First-principles data

beta-NaFeO2-type zinc germanium nitride by DFT-PBEsol -> formation energy per atom -0.30 eV/atom
Cu5Mg3S7Se (P3m1, No. 156) by optB88-vdW (remark: doubtful: it includes the strain energy of another functional's geometry) -> formation energy per atom -0.73 eV/atom
Al3In3Ag2Co2 (Pm, No. 6) by vdW-DF-C09 -> formation energy per atom -0.10 eV/atom
Sn2TiS4Se2 (P-3m1, No. 164) by PBE+D3(BJ) -> formation energy per atom -0.71 eV/atom
Na2PO8Cl (P3) by DFT (LDA) (remark: doubtful: it includes the strain energy of another functional's geometry) -> formation energy per atom -1.17 eV/atom
AsPN2Cl4 (Cm, No. 8) by PET-OMat-S+D3(BJ) (machine-learned potential) -> formation energy per atom -0.52 eV/atom
WTi (Cmmm, No. 65) by DFT-PBE -> formation energy per atom -0.01 eV/atom
Cd2Sc (Fd-3m, No. 227) by PET-MAD-S 1.6 (machine-learned potential) -> formation energy per atom -0.24 eV/atom
Co6MoTi (P-6m2, No. 187) by DFT (LDA) (remark: doubtful: it includes the strain energy of another functional's geometry) -> formation energy per atom -0.27 eV/atom
L21 AlFe2Nb by DFT-PBE -> formation energy per atom -0.40 eV/atom
Ge2Si9C (P3m1, No. 156) by DFT-PBEsol -> formation energy per atom 0.18 eV/atom
Ta4NbCr3C4 (Pm) by DFT-r2SCAN -> formation energy per atom -0.33 eV/atom
AuK5Sb2 (R-3m, No. 166) by DFT-PBE -> formation energy per atom -0.48 eV/atom
Si3Ge5 (Cm, No. 8) by DFT-PBE -> formation energy per atom 0.03 eV/atom
B4N3P (P-6m2, No. 187) by r2SCAN+D3(BJ) (remark: doubtful: it includes the strain energy of another functional's geometry) -> formation energy per atom -0.36 eV/atom
Ga2Re (P63/mmc, No. 194) by PET-OMat-S (machine-learned potential) -> formation energy per atom 0.30 eV/atom
Ga4TeSeS2 (P3m1) by PET-OMAD-S+D3(BJ) (machine-learned potential) -> formation energy per atom -0.52 eV/atom
CuCoFe2 (I4/mmm, No. 139) by PET-OMat-S (machine-learned potential) -> formation energy per atom 0.07 eV/atom
Zr3Hf2N5 (R-3m, No. 166) by DFT (LDA) (remark: doubtful: it includes the strain energy of another functional's geometry) -> formation energy per atom -2.18 eV/atom
NiY2Si3 (P-6m2, No. 187) by PET-OMat-S (machine-learned potential) -> formation energy per atom -0.71 eV/atom
InLa3B (Pm-3m, No. 221) by DFT-PBE -> formation energy per atom -0.18 eV/atom
K4PCl (P-6m2, No. 187) by DFT-PBE -> formation energy per atom -0.74 eV/atom
TiCo2RuSi8 (P4/mmm, No. 123) by DFT (LDA) -> formation energy per atom -0.43 eV/atom
Mo2S3Se (P21/m, No. 11) by rev-vdW-DF2 -> formation energy per atom -0.94 eV/atom
HgCu3NiCo3 (P-6m2, No. 187) by PET-OMat-S (machine-learned potential) -> formation energy per atom 0.26 eV/atom
Sn3Hf3N8 (R-3m, No. 166) by DFT-PBEsol -> formation energy per atom -0.85 eV/atom
AlAuNI (R3m, No. 160) by r2SCAN+D3(BJ) -> formation energy per atom -0.30 eV/atom
MgCuZn4O6 (P3m1) by MACE-MPA-0 (machine-learned potential) -> formation energy per atom -1.59 eV/atom
NbSi4C5 (I-4m2, No. 119) by PET-OMat-S (machine-learned potential) -> formation energy per atom -0.07 eV/atom
In2AsSb (P-4m2, No. 115) by DFT-PBEsol -> formation energy per atom -0.12 eV/atom
PdCo2Fe3 (Cmmm, No. 65) by DFT-PBEsol (remark: doubtful: it includes the strain energy of another functional's geometry) -> formation energy per atom 0.08 eV/atom
CsSn2PCl6 (P4/mmm) by DFT-PBEsol -> formation energy per atom -0.63 eV/atom